Relaxed structures from a DFT study of these cases:
- H2O adsorbed on a full inhibitor layer of 2,2,6,6-tetramethyl-3,5-heptanedione (enol) (bound by Hthd → C11H19O2* + ½ H2; 1.9 per nm²) on bare Ru(0001)
- the reaction C11H19O2* + H2O → Hthd + OH* at a full inhibitor layer of 2,2,6,6-tetramethyl-3,5-heptanedione (enol) (bound by Hthd → C11H19O2* + ½ H2; 1.9 per nm²) on bare Ru(0001)

They can include metastable forms and reference structures, such as a clean host or a free molecule. Learned potentials proposed many of the starting structures, and made any amorphous part.

A slab (C33H57O6Ru100), relaxed in r2SCAN+rVV10 with the first 50 atoms held:
196
Lattice="13.485 0 0 -6.7425 11.6784 0 0 0 27.5" pbc="T T F"
Ru 0 1.557 6
Ru 2.697 1.557 6
Ru 5.394 1.557 6
Ru 8.091 1.557 6
Ru 10.788 1.557 6
Ru -1.349 3.893 6
Ru 1.348 3.893 6
Ru 4.045 3.893 6
Ru 6.742 3.893 6
Ru 9.439 3.893 6
Ru -2.697 6.229 6
Ru 0 6.229 6
Ru 2.697 6.229 6
Ru 5.394 6.229 6
Ru 8.091 6.229 6
Ru -4.046 8.564 6
Ru -1.349 8.564 6
Ru 1.348 8.564 6
Ru 4.045 8.564 6
Ru 6.742 8.564 6
Ru -5.394 10.9 6
Ru -2.697 10.9 6
Ru 0 10.9 6
Ru 2.697 10.9 6
Ru 5.394 10.9 6
Ru 1.348 0.779 8.126
Ru 4.045 0.779 8.126
Ru 6.742 0.779 8.126
Ru 9.439 0.779 8.126
Ru 12.136 0.779 8.126
Ru 0 3.114 8.126
Ru 2.697 3.114 8.126
Ru 5.394 3.114 8.126
Ru 8.091 3.114 8.126
Ru 10.788 3.114 8.126
Ru -1.349 5.45 8.126
Ru 1.348 5.45 8.126
Ru 4.045 5.45 8.126
Ru 6.742 5.45 8.126
Ru 9.439 5.45 8.126
Ru -2.697 7.786 8.126
Ru 0 7.786 8.126
Ru 2.697 7.786 8.126
Ru 5.394 7.786 8.126
Ru 8.091 7.786 8.126
Ru -4.046 10.121 8.126
Ru -1.349 10.121 8.126
Ru 1.348 10.121 8.126
Ru 4.045 10.121 8.126
Ru 6.742 10.121 8.126
Ru 5.384 1.553 10.249
Ru 4.039 3.892 10.241
Ru 9.445 3.895 10.25
Ru -2.684 6.23 10.245
Ru -0.006 6.226 10.242
Ru 2.701 6.23 10.244
Ru 5.4 6.234 10.244
Ru -1.351 8.55 10.244
Ru 1.348 8.571 10.239
Ru 4.045 8.558 10.21
Ru 6.736 8.564 10.242
Ru 2.696 10.895 10.248
Ru 10.805 1.546 10.281
Ru -0.013 1.555 10.284
Ru 2.7 1.553 10.259
Ru 8.08 1.555 10.253
Ru -1.347 3.906 10.269
Ru 1.332 3.885 10.258
Ru 6.746 3.898 10.252
Ru 8.099 6.23 10.265
Ru -4.039 8.575 10.258
Ru -5.381 10.909 10.256
Ru -2.692 10.909 10.255
Ru -0.008 10.912 10.261
Ru 5.394 10.898 10.269
Ru 1.357 0.782 12.293
Ru 6.684 0.807 12.328
Ru 9.393 0.776 12.29
Ru 2.69 3.121 12.272
Ru 10.783 3.097 12.303
Ru 5.378 3.151 12.273
Ru 8.09 3.155 12.273
Ru 1.378 5.465 12.273
Ru 4.058 5.472 12.263
Ru 6.763 5.465 12.28
Ru 9.425 5.472 12.293
Ru -2.709 7.782 12.295
Ru -0.013 7.786 12.274
Ru 2.684 7.779 12.262
Ru 5.366 7.765 12.311
Ru 8.114 7.763 12.286
Ru -4.022 10.121 12.291
Ru -1.317 10.083 12.328
Ru 1.346 10.068 12.276
Ru 6.811 10.096 12.313
Ru 12.128 0.699 12.391
Ru 0.007 3.142 12.355
Ru 4.044 10.091 12.396
Ru 4 0.834 12.5
Ru -1.333 5.463 12.529
H 8.5 0.357 14.055
O 6.19 1.079 14.318
C 4.62 9.262 14.322
O 11.791 0.062 14.383
O 10.692 3.039 14.394
O -0.073 3.595 14.355
H 4.547 4.255 14.444
H 1.952 6.503 14.387
O 6.942 9.635 14.421
C 4.193 10.735 14.415
C 3.903 0.159 14.533
C 4.888 1.302 14.486
C -0.481 4.843 14.54
H 1.576 9.596 14.479
O -1.321 10.038 14.474
H 2.159 4.741 14.623
C -1.933 5.196 14.601
H 6.197 3.614 14.677
H 3.855 8.628 14.742
C 5.933 8.986 14.829
H 9.786 1.376 14.873
H 2.985 0.449 15.022
C 9.086 0.558 14.995
H 2.542 2.709 14.99
C 10.732 4.111 15.042
H 6.636 6.255 14.958
H -0.194 7.611 15.009
C 5.214 3.735 15.146
C 1.836 5.669 15.101
H -2.106 6.13 15.111
C -2.256 10.638 15.056
H 8.149 4.652 15.244
H 8.006 7.332 15.193
H -4.231 8.928 15.317
H -2.682 8.09 15.443
C 3.03 10.956 15.414
H 8.351 2.921 15.469
C 1.974 9.864 15.477
C 4.625 2.396 15.564
C 0.399 5.589 15.581
H 8.288 0.839 15.684
H 4.4 6.792 15.662
C 7.101 6.949 15.664
C 3.152 2.605 15.897
C 8.479 3.889 15.949
H 2.521 5.869 15.929
C -0.058 6.999 15.912
H 2.33 8.937 15.931
H 5.345 4.394 16.009
C 6.117 8.057 16.035
C -3.384 8.731 15.979
H 1.122 10.22 16.059
C 9.94 4.126 16.351
C -2.72 10.046 16.389
H 2.726 1.799 16.492
H 3.046 3.525 16.475
H 9.674 6.264 16.486
H -0.985 7.014 16.485
C 4.832 7.366 16.484
H 0.704 7.483 16.528
H 6.463 1.958 16.642
H 7.376 6.398 16.566
H -4.642 11.078 16.561
H 10.411 2.04 16.717
H 0.674 3.714 16.66
H -0.735 9.247 16.746
H 11.246 0.107 16.788
C 5.389 1.942 16.821
H 7.837 3.931 16.833
C 3.643 11.117 16.815
C 0.353 4.735 16.861
H 4.084 8.063 16.865
H -3.747 8.217 16.871
H 7.631 9.346 16.892
H 5.112 0.932 17.114
C 10.026 5.444 17.104
C 10.427 2.984 17.249
C 6.691 8.893 17.186
H 3.965 10.149 17.201
C -3.752 10.869 17.157
H -0.658 4.705 17.267
H 5.071 6.666 17.289
C -1.512 9.774 17.29
H -2.447 5.671 17.44
H 3.395 0.132 17.522
H 6.009 9.689 17.484
H 2.9 11.52 17.509
H 11.444 3.156 17.603
H 1.006 5.176 17.619
H 5.16 2.616 17.652
H -1.089 10.702 17.681
H 9.386 5.393 17.989
H 6.867 8.246 18.05
H -4.069 10.294 18.031
H 9.769 2.908 18.119
H -1.823 9.16 18.14

A slab (C33H59O7Ru100), relaxed in r2SCAN+rVV10 with the first 50 atoms held:
199
Lattice="13.485 0 0 -6.7425 11.6784 0 0 0 27.5" pbc="T T F"
Ru 0 1.557 6
Ru 2.697 1.557 6
Ru 5.394 1.557 6
Ru 8.091 1.557 6
Ru 10.788 1.557 6
Ru -1.349 3.893 6
Ru 1.348 3.893 6
Ru 4.045 3.893 6
Ru 6.742 3.893 6
Ru 9.439 3.893 6
Ru -2.697 6.229 6
Ru 0 6.229 6
Ru 2.697 6.229 6
Ru 5.394 6.229 6
Ru 8.091 6.229 6
Ru -4.046 8.564 6
Ru -1.349 8.564 6
Ru 1.348 8.564 6
Ru 4.045 8.564 6
Ru 6.742 8.564 6
Ru -5.394 10.9 6
Ru -2.697 10.9 6
Ru 0 10.9 6
Ru 2.697 10.9 6
Ru 5.394 10.9 6
Ru 1.348 0.779 8.126
Ru 4.045 0.779 8.126
Ru 6.742 0.779 8.126
Ru 9.439 0.779 8.126
Ru 12.136 0.779 8.126
Ru 0 3.114 8.126
Ru 2.697 3.114 8.126
Ru 5.394 3.114 8.126
Ru 8.091 3.114 8.126
Ru 10.788 3.114 8.126
Ru -1.349 5.45 8.126
Ru 1.348 5.45 8.126
Ru 4.045 5.45 8.126
Ru 6.742 5.45 8.126
Ru 9.439 5.45 8.126
Ru -2.697 7.786 8.126
Ru 0 7.786 8.126
Ru 2.697 7.786 8.126
Ru 5.394 7.786 8.126
Ru 8.091 7.786 8.126
Ru -4.046 10.121 8.126
Ru -1.349 10.121 8.126
Ru 1.348 10.121 8.126
Ru 4.045 10.121 8.126
Ru 6.742 10.121 8.126
Ru 4.038 3.89 10.245
Ru -2.681 6.231 10.247
Ru -0.005 6.228 10.238
Ru 2.703 6.232 10.242
Ru 5.402 6.236 10.246
Ru -1.35 8.55 10.244
Ru 1.349 8.572 10.238
Ru 4.048 8.556 10.206
Ru 6.735 8.56 10.242
Ru 10.795 1.55 10.275
Ru -0.013 1.555 10.291
Ru 2.701 1.552 10.277
Ru 5.384 1.553 10.251
Ru 8.081 1.556 10.251
Ru -1.351 3.913 10.267
Ru 1.338 3.887 10.251
Ru 6.747 3.899 10.25
Ru 9.445 3.896 10.25
Ru 8.101 6.229 10.264
Ru -4.038 8.575 10.259
Ru -5.377 10.911 10.268
Ru -2.694 10.91 10.258
Ru -0.006 10.911 10.256
Ru 2.699 10.895 10.25
Ru 5.391 10.891 10.258
Ru 12.099 0.705 12.347
Ru 6.693 0.808 12.319
Ru 9.393 0.777 12.291
Ru 2.705 3.145 12.274
Ru 10.781 3.102 12.305
Ru -0.002 3.162 12.32
Ru 5.383 3.152 12.273
Ru 8.092 3.155 12.272
Ru 1.378 5.472 12.267
Ru 4.056 5.47 12.264
Ru 6.765 5.467 12.279
Ru 9.428 5.473 12.292
Ru -2.709 7.787 12.297
Ru -0.011 7.785 12.274
Ru 2.686 7.779 12.26
Ru 5.37 7.77 12.317
Ru 8.118 7.758 12.286
Ru -4.014 10.107 12.292
Ru -1.31 10.084 12.326
Ru 1.348 10.067 12.275
Ru 6.809 10.078 12.296
Ru 1.324 0.798 12.355
Ru 4.04 10.095 12.406
Ru 4.027 0.835 12.493
Ru -1.314 5.459 12.554
H 8.525 0.356 14.068
O 6.26 1.084 14.312
C 4.659 9.262 14.331
O 11.846 0.063 14.392
O 10.725 3.028 14.406
O -0.031 3.544 14.354
H 2.017 6.515 14.427
O 6.972 9.677 14.421
C 4.224 10.728 14.403
C 3.976 0.185 14.541
C 4.964 1.314 14.498
H 4.67 4.273 14.466
C -0.421 4.817 14.536
H 1.597 9.607 14.481
O -1.271 10.042 14.471
O 0.899 0.891 14.568
H 2.246 4.756 14.614
C -1.87 5.171 14.624
H 0.078 0.351 14.667
H 0.592 1.809 14.712
H 6.31 3.616 14.697
H 3.903 8.62 14.755
C 5.977 8.997 14.824
H 9.822 1.373 14.87
H 3.05 0.476 15.011
C 9.123 0.555 14.999
H 2.677 2.798 15.003
H 6.723 6.264 14.956
H -0.153 7.574 15.026
C 10.788 4.092 15.065
C 1.904 5.663 15.118
H -2.035 6.105 15.138
C -2.196 10.653 15.056
C 5.331 3.744 15.168
H 8.077 7.368 15.161
H 8.222 4.661 15.276
H -4.182 8.96 15.302
H -2.644 8.102 15.437
C 3.069 10.952 15.409
H 8.402 2.928 15.505
C 2.011 9.861 15.475
C 4.727 2.41 15.579
C 0.464 5.555 15.582
C 7.185 6.973 15.649
H 8.335 0.838 15.699
H 4.483 6.775 15.655
C 3.262 2.642 15.918
C -0.005 6.961 15.926
H 2.371 8.928 15.913
C 8.543 3.895 15.983
H 5.464 4.397 16.035
H 2.576 5.847 15.96
C 6.184 8.065 16.023
C -3.342 8.751 15.969
H 1.17 10.213 16.075
C 10.007 4.112 16.379
C -2.665 10.058 16.386
H 2.806 1.822 16.469
H 3.176 3.543 16.527
H 9.777 6.257 16.527
H -0.926 6.969 16.508
H 0.761 7.448 16.535
C 4.911 7.354 16.476
H 6.561 1.935 16.648
H 7.483 6.437 16.552
H -4.566 11.128 16.553
H 10.445 2.018 16.732
H 0.789 3.687 16.667
H -0.695 9.225 16.736
H 11.289 0.09 16.792
C 5.488 1.935 16.831
C 3.684 11.101 16.81
H 7.903 3.949 16.868
C 0.421 4.694 16.857
H 4.155 8.04 16.862
H -3.719 8.24 16.857
H 7.668 9.399 16.868
H 5.195 0.928 17.118
C 10.114 5.426 17.14
H -0.596 4.621 17.241
C 6.748 8.912 17.172
H 4.004 10.13 17.188
C -3.688 10.891 17.156
C 10.48 2.959 17.269
H 5.164 6.656 17.279
C -1.46 9.766 17.284
H 3.475 0.142 17.535
H -2.356 5.634 17.48
H 6.043 9.682 17.486
H 2.944 11.501 17.509
H 11.501 3.113 17.622
H 1.041 5.155 17.631
H 5.273 2.607 17.667
H -1.02 10.685 17.675
H 9.472 5.38 18.024
H 6.958 8.266 18.028
H -4.023 10.312 18.021
H 9.825 2.887 18.142
H -1.779 9.157 18.134

A slab (C33H59O7Ru100), relaxed in r2SCAN+rVV10 with the first 50 atoms held:
199
Lattice="13.485 0 0 -6.7425 11.6784 0 0 0 27.5" pbc="T T F"
Ru 0 1.557 6
Ru 2.697 1.557 6
Ru 5.394 1.557 6
Ru 8.091 1.557 6
Ru 10.788 1.557 6
Ru -1.349 3.893 6
Ru 1.348 3.893 6
Ru 4.045 3.893 6
Ru 6.742 3.893 6
Ru 9.439 3.893 6
Ru -2.697 6.229 6
Ru 0 6.229 6
Ru 2.697 6.229 6
Ru 5.394 6.229 6
Ru 8.091 6.229 6
Ru -4.046 8.564 6
Ru -1.349 8.564 6
Ru 1.348 8.564 6
Ru 4.045 8.564 6
Ru 6.742 8.564 6
Ru -5.394 10.9 6
Ru -2.697 10.9 6
Ru 0 10.9 6
Ru 2.697 10.9 6
Ru 5.394 10.9 6
Ru 1.348 0.779 8.126
Ru 4.045 0.779 8.126
Ru 6.742 0.779 8.126
Ru 9.439 0.779 8.126
Ru 12.136 0.779 8.126
Ru 0 3.114 8.126
Ru 2.697 3.114 8.126
Ru 5.394 3.114 8.126
Ru 8.091 3.114 8.126
Ru 10.788 3.114 8.126
Ru -1.349 5.45 8.126
Ru 1.348 5.45 8.126
Ru 4.045 5.45 8.126
Ru 6.742 5.45 8.126
Ru 9.439 5.45 8.126
Ru -2.697 7.786 8.126
Ru 0 7.786 8.126
Ru 2.697 7.786 8.126
Ru 5.394 7.786 8.126
Ru 8.091 7.786 8.126
Ru -4.046 10.121 8.126
Ru -1.349 10.121 8.126
Ru 1.348 10.121 8.126
Ru 4.045 10.121 8.126
Ru 6.742 10.121 8.126
Ru 4.038 3.89 10.246
Ru -2.679 6.23 10.246
Ru -0.007 6.221 10.244
Ru 2.705 6.226 10.237
Ru 5.409 6.236 10.234
Ru -1.348 8.544 10.246
Ru 4.043 8.547 10.21
Ru 1.34 8.563 10.234
Ru 6.729 8.552 10.23
Ru 2.691 10.899 10.244
Ru 5.387 10.901 10.239
Ru -0.012 1.558 10.289
Ru 2.708 1.554 10.276
Ru 5.388 1.556 10.261
Ru 8.08 1.561 10.252
Ru 10.796 1.553 10.274
Ru -1.351 3.911 10.271
Ru 1.336 3.886 10.258
Ru 6.753 3.891 10.258
Ru 9.443 3.899 10.255
Ru 8.104 6.24 10.276
Ru -4.044 8.564 10.275
Ru -5.372 10.921 10.251
Ru -2.686 10.908 10.25
Ru -0.005 10.913 10.254
Ru 6.797 10.087 12.242
Ru 12.108 0.684 12.346
Ru 1.324 0.798 12.349
Ru 6.7 0.784 12.322
Ru 9.406 0.761 12.294
Ru 2.714 3.133 12.276
Ru 10.775 3.101 12.305
Ru -0.006 3.157 12.325
Ru 5.389 3.17 12.297
Ru 8.1 3.157 12.278
Ru 1.388 5.462 12.278
Ru 4.061 5.482 12.256
Ru 6.778 5.452 12.283
Ru 9.434 5.472 12.294
Ru -2.694 7.769 12.299
Ru -0.018 7.775 12.274
Ru 2.697 7.777 12.251
Ru 8.086 7.826 12.342
Ru -3.999 10.136 12.28
Ru -1.307 10.064 12.309
Ru 1.345 10.059 12.268
Ru 4.016 10.106 12.327
Ru 5.382 7.753 12.4
Ru 4.032 0.812 12.498
Ru -1.328 5.446 12.597
H 8.633 0.177 14.023
O 7.211 9.11 14.061
H 5.008 3.944 14.211
H 1.845 6.425 14.183
O 6.265 0.805 14.33
C 4.777 9.145 14.309
O 10.668 2.986 14.399
O -0.077 3.5 14.363
C 6.049 8.428 14.369
H 1.749 9.434 14.447
O -1.35 9.884 14.441
C 4.392 10.549 14.4
O 5.268 11.594 14.354
C 3.92 0.037 14.508
C 4.981 1.102 14.485
H 2.178 4.68 14.543
H 0.085 0.339 14.647
O 0.919 0.878 14.555
C -0.475 4.771 14.554
H 0.617 1.796 14.711
H 6.567 3.161 14.725
C -1.923 5.12 14.66
H 6.95 5.735 14.707
H 3.987 8.524 14.705
H 9.937 1.227 14.804
H 2.815 2.769 14.82
C 9.251 0.399 14.942
H 3.014 0.372 14.988
C 5.562 3.437 15.041
C 1.832 5.627 14.962
H -0.209 7.534 15.009
C -2.296 10.482 15.01
C 10.778 4.009 15.109
H 8.229 6.896 15.057
H -2.085 6.035 15.208
H 4.527 6.289 15.169
H -4.183 8.647 15.22
C 7.287 6.492 15.43
H -2.593 7.912 15.448
C 2.141 9.716 15.443
C 3.205 10.806 15.368
C 4.79 2.232 15.525
H 8.462 0.677 15.642
H 8.227 4.244 15.57
C 0.446 5.523 15.551
C 6.22 7.548 15.626
H 2.565 5.948 15.702
C 3.343 2.623 15.773
H 5.643 4.206 15.809
H 8.581 2.558 15.88
C -0.012 6.929 15.905
C -3.36 8.521 15.926
H 2.493 8.797 15.916
C 4.937 6.83 16.027
H 1.288 10.082 16.021
H 2.789 1.876 16.342
H 3.308 3.563 16.327
C 8.68 3.56 16.282
C -2.792 9.884 16.325
H 7.472 5.988 16.381
H 4.18 7.515 16.415
H -4.759 10.832 16.354
C 10.153 3.921 16.503
H -0.904 6.932 16.529
H 0.777 7.427 16.474
H 0.833 3.664 16.631
H 7.599 8.944 16.561
H 6.477 1.504 16.693
H 10.857 1.881 16.668
C 5.43 1.77 16.844
C 0.53 4.69 16.841
H 9.71 6.021 16.78
H 5.152 6.11 16.821
H -3.734 8.011 16.815
C 6.643 8.478 16.775
H -0.782 9.197 16.775
C 3.784 10.97 16.788
H 4.685 11.582 16.78
H 5.91 9.27 16.927
C -3.9 10.681 17.01
H 8.129 3.621 17.224
H 4.032 9.994 17.208
H 4.908 0.909 17.256
C 10.842 2.785 17.268
C 10.224 5.216 17.299
C -1.605 9.699 17.278
H -0.428 4.672 17.359
H 3.049 11.437 17.449
H -3.558 11.656 17.356
H -1.615 3.035 17.533
H 1.263 5.139 17.516
H -2.238 5.535 17.499
H 5.376 2.578 17.579
H 6.733 7.906 17.704
H -1.242 10.655 17.657
H -4.241 10.125 17.887
H -1.917 9.091 18.132
H 10.288 2.585 18.189
H 9.73 5.068 18.263

A slab (C33H57O6Ru100), relaxed in r2SCAN+rVV10 with the first 50 atoms held:
196
Lattice="13.485 0 0 -6.7425 11.6784 0 0 0 27.5" pbc="T T F"
Ru 0 1.557 6
Ru 2.697 1.557 6
Ru 5.394 1.557 6
Ru 8.091 1.557 6
Ru 10.788 1.557 6
Ru -1.349 3.893 6
Ru 1.348 3.893 6
Ru 4.045 3.893 6
Ru 6.742 3.893 6
Ru 9.439 3.893 6
Ru -2.697 6.229 6
Ru 0 6.229 6
Ru 2.697 6.229 6
Ru 5.394 6.229 6
Ru 8.091 6.229 6
Ru -4.046 8.564 6
Ru -1.349 8.564 6
Ru 1.348 8.564 6
Ru 4.045 8.564 6
Ru 6.742 8.564 6
Ru -5.394 10.9 6
Ru -2.697 10.9 6
Ru 0 10.9 6
Ru 2.697 10.9 6
Ru 5.394 10.9 6
Ru 1.348 0.779 8.126
Ru 4.045 0.779 8.126
Ru 6.742 0.779 8.126
Ru 9.439 0.779 8.126
Ru 12.136 0.779 8.126
Ru 0 3.114 8.126
Ru 2.697 3.114 8.126
Ru 5.394 3.114 8.126
Ru 8.091 3.114 8.126
Ru 10.788 3.114 8.126
Ru -1.349 5.45 8.126
Ru 1.348 5.45 8.126
Ru 4.045 5.45 8.126
Ru 6.742 5.45 8.126
Ru 9.439 5.45 8.126
Ru -2.697 7.786 8.126
Ru 0 7.786 8.126
Ru 2.697 7.786 8.126
Ru 5.394 7.786 8.126
Ru 8.091 7.786 8.126
Ru -4.046 10.121 8.126
Ru -1.349 10.121 8.126
Ru 1.348 10.121 8.126
Ru 4.045 10.121 8.126
Ru 6.742 10.121 8.126
Ru 4.04 3.892 10.244
Ru -2.682 6.229 10.244
Ru -0.007 6.219 10.246
Ru 2.703 6.224 10.238
Ru 5.409 6.234 10.232
Ru -1.349 8.545 10.246
Ru 4.043 8.55 10.209
Ru 1.339 8.564 10.234
Ru 6.729 8.556 10.233
Ru -5.375 10.919 10.241
Ru -2.684 10.908 10.247
Ru 2.691 10.9 10.243
Ru 5.392 10.908 10.25
Ru -0.013 1.56 10.282
Ru 2.706 1.555 10.257
Ru 5.389 1.558 10.259
Ru 8.08 1.56 10.254
Ru 10.806 1.55 10.279
Ru -1.346 3.906 10.273
Ru 1.332 3.885 10.265
Ru 6.752 3.89 10.26
Ru 9.444 3.897 10.255
Ru 8.104 6.24 10.276
Ru -4.045 8.564 10.276
Ru -0.007 10.914 10.258
Ru 1.356 0.783 12.285
Ru 6.693 0.784 12.33
Ru 9.406 0.759 12.296
Ru 2.698 3.113 12.275
Ru 10.781 3.096 12.304
Ru 5.383 3.168 12.298
Ru 8.1 3.154 12.279
Ru 6.775 5.449 12.284
Ru 1.387 5.458 12.282
Ru 4.06 5.487 12.256
Ru 9.429 5.471 12.294
Ru -2.694 7.764 12.297
Ru -0.017 7.779 12.272
Ru 2.693 7.779 12.252
Ru 8.085 7.827 12.345
Ru -4.005 10.148 12.282
Ru -1.312 10.064 12.311
Ru 1.344 10.059 12.27
Ru 4.017 10.103 12.321
Ru 6.807 10.111 12.267
Ru 12.135 0.68 12.393
Ru 0.007 3.139 12.358
Ru 5.374 7.748 12.392
Ru 4.011 0.815 12.495
Ru -1.343 5.452 12.57
H 8.628 0.169 14.016
O 7.197 9.068 14.059
H 4.919 3.933 14.194
H 1.811 6.459 14.189
O 6.198 0.803 14.335
C 4.757 9.141 14.291
O 5.262 11.576 14.341
O 10.664 2.994 14.391
O -0.096 3.56 14.36
C 6.024 8.408 14.361
O -1.41 9.887 14.443
C 4.392 10.553 14.408
C 3.842 0.025 14.489
C 4.91 1.098 14.473
H 1.741 9.434 14.472
H 2.123 4.71 14.556
C -0.514 4.809 14.551
C -1.967 5.147 14.636
H 6.478 3.159 14.729
H 6.883 5.708 14.687
H 3.961 8.527 14.687
H 9.93 1.231 14.794
H 2.695 2.719 14.807
C 9.246 0.402 14.934
H 2.945 0.364 14.986
C 5.468 3.432 15.032
C 1.784 5.664 14.969
H -0.255 7.581 14.998
C -2.368 10.477 15.001
C 10.746 4.028 15.09
H 4.462 6.293 15.138
H 8.176 6.846 15.066
H -2.142 6.063 15.178
H -4.241 8.62 15.217
C 7.224 6.452 15.423
C 3.202 10.814 15.374
C 4.698 2.224 15.514
H 8.193 4.224 15.488
H -2.639 7.913 15.451
C 2.139 9.724 15.463
H 8.453 0.682 15.63
C 0.394 5.571 15.551
C 6.172 7.522 15.617
H 2.515 5.977 15.715
C 3.244 2.604 15.753
H 8.553 2.551 15.848
H 5.539 4.206 15.796
C -0.065 6.977 15.895
C -3.416 8.512 15.924
H 2.495 8.81 15.943
C 4.875 6.822 16.002
H 1.29 10.095 16.043
C 8.635 3.562 16.228
H 3.198 3.555 16.287
C -2.869 9.884 16.315
H -4.856 10.793 16.325
H 2.703 1.868 16.351
H 7.387 5.934 16.369
H 4.127 7.516 16.391
C 10.1 3.94 16.474
H -0.963 6.98 16.512
H 0.718 7.477 16.471
H 0.745 3.706 16.624
H 7.567 8.881 16.579
H 6.383 1.512 16.695
H 10.844 1.914 16.658
H 9.623 6.033 16.74
C 5.334 1.774 16.839
C 0.465 4.736 16.841
H 5.074 6.093 16.793
H -3.78 8.002 16.817
C 6.598 8.439 16.775
H -0.851 9.236 16.787
C 3.787 10.999 16.788
H 4.686 11.614 16.763
H 5.883 9.249 16.915
C -3.993 10.673 16.984
H 8.061 3.64 17.155
H 4.041 10.028 17.218
H 4.813 0.914 17.254
C 10.788 2.816 17.259
C 10.146 5.239 17.266
C -1.689 9.721 17.282
H -3.67 11.658 17.317
H -0.494 4.736 17.358
H 3.053 11.47 17.446
H 1.205 5.173 17.516
H -2.322 5.574 17.471
H 5.272 2.587 17.568
H -1.685 3.086 17.558
H 6.656 7.862 17.703
H -1.349 10.683 17.666
H -4.328 10.124 17.868
H -1.998 9.106 18.131
H 10.206 2.603 18.16
H 9.647 5.088 18.226

A slab (C22H39O5Ru100), relaxed in r2SCAN+rVV10 with the first 50 atoms held:
166
Lattice="13.485 0 0 -6.7425 11.6784 0 0 0 27.5" pbc="T T F"
Ru 0 1.557 6
Ru 2.697 1.557 6
Ru 5.394 1.557 6
Ru 8.091 1.557 6
Ru 10.788 1.557 6
Ru -1.349 3.893 6
Ru 1.348 3.893 6
Ru 4.045 3.893 6
Ru 6.742 3.893 6
Ru 9.439 3.893 6
Ru -2.697 6.229 6
Ru 0 6.229 6
Ru 2.697 6.229 6
Ru 5.394 6.229 6
Ru 8.091 6.229 6
Ru -4.046 8.564 6
Ru -1.349 8.564 6
Ru 1.348 8.564 6
Ru 4.045 8.564 6
Ru 6.742 8.564 6
Ru -5.394 10.9 6
Ru -2.697 10.9 6
Ru 0 10.9 6
Ru 2.697 10.9 6
Ru 5.394 10.9 6
Ru 1.348 0.779 8.126
Ru 4.045 0.779 8.126
Ru 6.742 0.779 8.126
Ru 9.439 0.779 8.126
Ru 12.136 0.779 8.126
Ru 0 3.114 8.126
Ru 2.697 3.114 8.126
Ru 5.394 3.114 8.126
Ru 8.091 3.114 8.126
Ru 10.788 3.114 8.126
Ru -1.349 5.45 8.126
Ru 1.348 5.45 8.126
Ru 4.045 5.45 8.126
Ru 6.742 5.45 8.126
Ru 9.439 5.45 8.126
Ru -2.697 7.786 8.126
Ru 0 7.786 8.126
Ru 2.697 7.786 8.126
Ru 5.394 7.786 8.126
Ru 8.091 7.786 8.126
Ru -4.046 10.121 8.126
Ru -1.349 10.121 8.126
Ru 1.348 10.121 8.126
Ru 4.045 10.121 8.126
Ru 6.742 10.121 8.126
Ru -0.004 1.559 10.243
Ru 4.039 3.892 10.244
Ru 9.436 3.897 10.25
Ru 2.707 6.236 10.241
Ru 5.397 6.227 10.237
Ru 1.343 8.562 10.246
Ru -2.691 10.901 10.23
Ru 5.385 10.895 10.245
Ru 8.083 1.543 10.25
Ru 10.783 1.538 10.253
Ru 2.705 1.551 10.26
Ru 5.394 1.551 10.268
Ru -1.354 3.907 10.258
Ru 1.341 3.893 10.256
Ru 6.746 3.889 10.255
Ru -2.691 6.224 10.25
Ru -0.012 6.223 10.251
Ru 8.094 6.225 10.265
Ru -1.345 8.541 10.253
Ru -4.047 8.571 10.266
Ru 4.047 8.565 10.251
Ru 6.744 8.558 10.256
Ru -5.377 10.899 10.252
Ru -0.005 10.911 10.267
Ru 2.689 10.897 10.26
Ru 9.429 0.731 12.293
Ru 12.17 0.726 12.323
Ru 1.267 0.784 12.315
Ru 2.695 3.125 12.274
Ru 8.084 3.121 12.278
Ru 10.765 3.06 12.273
Ru -0.003 3.163 12.304
Ru 5.388 3.161 12.31
Ru 9.408 5.448 12.301
Ru 1.391 5.473 12.289
Ru 4.063 5.482 12.267
Ru 6.761 5.471 12.291
Ru -2.699 7.754 12.294
Ru -0.003 7.787 12.286
Ru 2.734 7.819 12.285
Ru 5.394 7.775 12.303
Ru 8.083 7.772 12.305
Ru -1.326 10.045 12.309
Ru -4.045 10.126 12.309
Ru 1.368 10.086 12.301
Ru 4.03 10.11 12.303
Ru 6.745 10.066 12.28
Ru 6.708 0.745 12.383
Ru 3.992 0.797 12.426
Ru -1.384 5.414 12.579
O -0.02 0.633 14.026
H 1.661 6.43 14.088
H 4.818 3.813 14.166
O 10.656 2.78 14.338
O -0.106 3.494 14.334
O 6.046 0.643 14.357
O -1.749 9.686 14.383
C -3.092 11.623 14.396
C 4.768 0.969 14.451
H -0.102 1.493 14.476
C -0.584 4.732 14.535
H 2.07 4.706 14.569
C -2.049 4.976 14.638
H 2.584 2.68 14.665
H 6.356 3.009 14.744
H 2.737 0.329 14.822
H -4.794 8.345 14.848
C -2.764 10.295 14.835
C 1.689 5.668 14.914
H -0.465 7.495 14.874
C 5.345 3.303 15.016
C 10.678 3.817 15.041
H -2.28 5.869 15.198
H -3.184 7.673 15.164
C 4.53 2.108 15.475
H 8.446 2.399 15.493
H 8.038 4.126 15.492
C 0.3 5.551 15.511
C 3.077 2.525 15.64
H 2.424 6.092 15.604
C -3.995 8.267 15.594
H -5.434 10.634 15.684
H 5.41 4.093 15.771
C -0.219 6.953 15.798
C -3.506 9.654 16.013
C 8.508 3.325 16.069
H 2.479 1.793 16.186
H 3.031 3.465 16.192
H 0.544 7.531 16.324
C 9.964 3.689 16.384
H -1.111 6.937 16.426
H -4.397 7.749 16.466
C -4.717 10.455 16.49
H 10.589 1.613 16.564
H 0.735 3.742 16.643
H 6.103 1.289 16.736
H 9.461 5.77 16.696
C 5.072 1.629 16.831
C 0.389 4.758 16.826
H -1.595 8.99 16.821
H -4.428 11.415 16.923
H 7.946 3.198 16.999
C 10.632 2.533 17.146
H 4.464 0.808 17.215
C 9.973 4.963 17.219
C -2.491 9.506 17.16
H -0.582 4.709 17.318
H -5.229 9.887 17.27
H 11.679 2.753 17.367
H -2.506 5.299 17.47
H 1.085 5.252 17.509
H 5.029 2.445 17.556
H -2.192 10.477 17.555
H -2.945 8.933 17.972
H 10.107 2.378 18.091
H 9.44 4.781 18.155
